## La₂RhSn₄(110) surface in No. 38, film 8.1 angstroms in thickness
BEEF-vdW results
work function: 3.74 eV

## CN₂Zr₈(010) surface in No. 12, film 7.7 angstroms in thickness
r2SCAN+D3(BJ) results
work function: 3.04 eV

## Sr2PdCuAs4 in Amm2, (110) surface, 7.9 Å film
DFT (r2SCAN) results
work function: 3.77 eV

## GaPt₂Ti(101̄0) surface in No. 194, film 7.3 angstroms in thickness
DFT (PBEsol) results
work function: 4.43 eV

## IrNi₅(010) surface in No. 8, film 3.8 angstroms in thickness
hybrid DFT (HSE06) results
remark: doubtful
work function: 4.28 eV

## MnSbTe in No. 156, 2D sheet, 1L
r2SCAN+rVV10 results
remark: doubtful
work function: 4.86 eV

## Ag₂BaGe₂, (100) thin film, approximately 9 Å thick, with Cd on the outermost Ag sites
DFT (LDA) results
work function: 3.50 eV

## MoPd₃(100) surface in No. 139, film 7.7 angstroms in thickness
rev-vdW-DF2 results
work function: 5.21 eV

## AgBaPdZn(112̄0) surface in No. 160, film 11.2 angstroms in thickness
OFR2 results
work function: 3.02 eV

## BCsH₄, (001) thin film, around 14 Å in thickness, indices relative to the ordered structure's axes, outermost H exchanged for Br
hybrid DFT (HSE06) results
remark: doubtful: this k-mesh is coarse for a metal
work function: 2.38 eV

## GaSn₂Y₆(101̄0) surface in No. 189, film 7.1 angstroms in thickness
BEEF-vdW results
work function: 3.26 eV

## V, (111) thin film, approximately 8 Å thick, with W on the outermost V sites
DFT (LDA) results
work function: 4.39 eV

## TaW₅(110) surface in No. 12, film 6.0 angstroms in thickness
DFT (PBEsol) results
work function: 4.27 eV

## Rh8Pd in I4/mmm, (100) surface, 8.0 Å film
DFT (r2SCAN) results
work function: 4.36 eV

## Fe₄Mn(0001) surface in No. 166, film 12.1 angstroms in thickness
WC results
work function: 3.74 eV

## AuCa₅Zn₄(110) surface in No. 123, film 7.6 angstroms in thickness
hybrid DFT (HSE06) results
work function: 3.00 eV